{"compound": "RbWO(P2O7)", "space_group": "P21/c", "system": "at 300 K", "method": "r2SCAN+U", "lattice thermal conductivity within one 100 nm grain (a) [W/(m K)]": 1.3, "lattice thermal conductivity within one 100 nm grain (c) [W/(m K)]": 0.76}
{"compound": "Ta2CuAu", "space_group": "Pmm2", "system": "197Au Mössbauer spectrum", "method": "DFT (r2SCAN)", "quadrupole splitting (Au) [mm/s]": 1.01, "field gradient Vzz (Au) [×10²¹ V/m²]": 9.38, "field gradient's asymmetry (Au)": 0.29}
{"compound": "Hf3SiO8", "space_group": "I-42m", "system": "Nb on Hf's site, site 4d at 0 0.5 0.25, in the growth that favours it most", "method": "r2SCAN with HSE06 band edges", "formation energy with Fermi level at valence band top (charge +1) [eV]": -3.59, "formation energy with Fermi level at valence band top (charge 0) [eV]": 0.46, "formation energy with Fermi level at valence band top (charge -1) [eV]": 5.11, "formation energy with Fermi level at valence band top (charge -2) [eV]": 11.22, "formation energy with Fermi level at valence band top (charge -3) [eV]": 17.11}
{"compound": "Ba3CuAu", "space_group": "C2/m", "method": "r2SCAN+rVV10", "quadrupole coupling size (Au) [MHz]": 92.4, "highest NQR line (Au) [MHz]": 49.5}
{"compound": "WO(P2O7)", "space_group": "C2/m", "system": "Cl_{O}, site 4i at 0.01 0 0.76, in the growth that favours it most", "method": "r2SCAN+rVV10 with HSE06 band edges", "remark": "further charges may be stable", "formation energy with Fermi level at valence band top (charge 0) [eV]": 0.12}
{"compound": "tetragonal CdGeAs2(101)/tetragonal AgGaSe2(101) interface, coincidence cell 2", "method": "hybrid DFT (HSE06)", "remark": "this method missed its lab check", "valence offset (film less substrate) [eV]": 0.43}
{"compound": "HfRhPtAl", "space_group": "I-4m2", "method": "DFT (r2SCAN)", "field gradient Vzz (Pt) [×10²¹ V/m²]": -5.94, "field gradient's asymmetry (Pt)": 0.00}
{"compound": "CoIr", "space_group": "C2/m", "method": "DFT (r2SCAN)", "field gradient Vzz (Ir) [×10²¹ V/m²]": -1.19, "field gradient's asymmetry (Ir)": 0.23}
{"compound": "Zr3Ir2Zn3", "space_group": "P-62m", "system": "Mössbauer hyperfine parameters of 193Ir", "method": "DFT (r2SCAN)", "quadrupole splitting (Ir) [mm/s]": 4.19, "field gradient Vzz (Ir) [×10²¹ V/m²]": 27.2, "field gradient's asymmetry (Ir)": 0.00}
{"compound": "SrLaTa2O3N3", "space_group": "P1", "method": "HSE06 + spin-orbit coupling", "undoped conductivity over relaxation time (900 K) [×10¹⁸ per Ω m s]": 3.4e-05}
{"compound": "TiNb6Au", "space_group": "Amm2", "system": "197Au Mössbauer spectrum", "method": "DFT (r2SCAN)", "quadrupole splitting (Au) [mm/s]": 2.74, "field gradient Vzz (Au) [×10²¹ V/m²]": 25.8, "field gradient's asymmetry (Au)": 0.05}
{"compound": "Ir2Si3", "space_group": "P6_3/mmc", "system": "Mössbauer hyperfine parameters of 193Ir", "method": "DFT (r2SCAN)", "quadrupole splitting (Ir) [mm/s]": -3.74, "field gradient Vzz (Ir) [×10²¹ V/m²]": -24.3, "field gradient's asymmetry (Ir)": 0.00}
{"compound": "BaScPt2Zn", "space_group": "I-4m2", "method": "DFT (r2SCAN)", "field gradient Vzz (Pt) [×10²¹ V/m²]": 24.7, "field gradient's asymmetry (Pt)": 0.86}
{"compound": "TiMoPt2", "space_group": "P4/mmm", "method": "DFT (r2SCAN)", "field gradient Vzz (Mo) [×10²¹ V/m²]": 2.58}
{"compound": "Sr3Ir2O9", "space_group": "R-3c", "method": "DFT (r2SCAN)", "field gradient Vzz (Ir) [×10²¹ V/m²]": 0.83, "field gradient's asymmetry (Ir)": 0.00}
{"compound": "BaGeP2", "space_group": "I-42d", "method": "r2SCAN+rVV10", "rms displacement along one axis at 0 K (Ba) [Å]": 0.042, "rms displacement along one axis at 0 K (Ge) [Å]": 0.042, "rms displacement along one axis at 0 K (P) [Å]": 0.055}
{"compound": "CuInSeS", "space_group": "I212121", "method": "HSE06 + spin-orbit coupling", "undoped Seebeck coefficient with scattering by density of states (600 K) [μV/K]": -798, "undoped Seebeck coefficient with scattering by density of states (900 K) [μV/K]": -518}
{"compound": "AuSb2S2", "space_group": "P2_1/m", "system": "positive charge carriers (holes)", "method": "r2SCAN + spin-orbit coupling", "remark": "The undoped crystal's own electrons and holes change the coefficient by 10 μV/K or more up to 10²¹ per cm³ at 300 K, up to 10²¹ at 600 K and up to 10²¹ at 900 K, and the second set's often at heavier doping and lower temperature too. Those values hang on the overlap, and on giving electrons and holes the same relaxation time. r2SCAN can close a real gap. HSE06 gives these bands no gap", "Seebeck coefficient at 300 K (doping 1e+18 per cm³) [μV/K]": 2, "Seebeck coefficient at 300 K (doping 1e+19 per cm³) [μV/K]": 2, "Seebeck coefficient at 300 K (doping 1e+20 per cm³) [μV/K]": 2}
{"compound": "SrAg3Au", "space_group": "I4mm", "system": "197Au Mössbauer spectrum", "method": "DFT (r2SCAN)", "quadrupole splitting (Au) [mm/s]": -2.93, "field gradient Vzz (Au) [×10²¹ V/m²]": -27.6, "field gradient's asymmetry (Au)": 0.00}
{"compound": "hexagonal WN(10-12)/orthorhombic ZrPtGe(100)", "method": "r2SCAN+rVV10", "remark": "the work of separation and contact potential missed their lab checks", "work of separation [J/m²]": 3.86, "contact potential [eV]": 1.04}
{"compound": "BaY2S4", "space_group": "Cmcm", "method": "r2SCAN+rVV10 and r2SCAN", "hole polaron mass [m_e]": 2.0}
{"compound": "rhombohedral perovskite lanthanum aluminium oxide", "system": "Ca_{La}–Mg_{Al} center", "method": "hybrid DFT (HSE06)", "remark": "a level of Ca_La–Mg_Al may be missing", "metastable transition level above valence band (0/-1) [eV]": 0.81, "metastable transition level below conduction band (0/-1) [eV]": 4.65, "metastable transition level above valence band (-1/-2) [eV]": 0.56, "metastable transition level below conduction band (-1/-2) [eV]": 4.91}
{"compound": "Ba2MgIn", "space_group": "Cmcm", "method": "DFT (r2SCAN)", "quadrupole coupling size (Mg) [MHz]": 8.19, "highest NQR line (Mg) [MHz]": 2.31, "field gradient Vzz (In) [×10²¹ V/m²]": 3.69, "field gradient's asymmetry (In)": 0.57, "quadrupole coupling size (In) [MHz]": 68.8, "highest NQR line (In) [MHz]": 11.2}
{"compound": "Zr2PtGa", "space_group": "P2_1/m", "method": "DFT (r2SCAN)", "field gradient Vzz (Pt) [×10²¹ V/m²]": 18.7, "field gradient's asymmetry (Pt)": 0.26}